Calculated properties

Crystal & Symmetry & Theory & Shear modulus G [GPa] & E-modulus [GPa] \\
\hline
Pd1 Pt2 Y1 & P4/mmm & LDA & 79 & 208 \\
Ca1 Hf1 N3 Sc1 & P3$_1$12 & r²SCAN & 143 & 341 \\
Lu2 S3 & Pnma & r2SCAN+rVV10 & 50 & 128 \\
Sn4Os3O14 & Cmmm & r²SCAN & 101 & 265 \\
CsCl-type CoSi & Pm-3m & r²SCAN & 93 & 243 \\
delafossite CuInO2 & R-3m & r²SCAN & 40 & 109 \\
Mg13 Sb9 & R-3m & r2SCAN+rVV10 & 10 & 27 \\
Li3 Mg2 O6 Ta1 & C2/m & r²SCAN & 77 & 188 \\
Ir1 Ni8 & I4/mmm & r²SCAN & 111 & 287 \\
KZr2O2N & P63/mmc & r²SCAN & 81 & 202 \\
Au1 Ru1 Ta2 & P4/mmm & r²SCAN & 60 & 166 \\
Ga8 Pd3 Tb3 & Immm & r²SCAN & 59 & 149 \\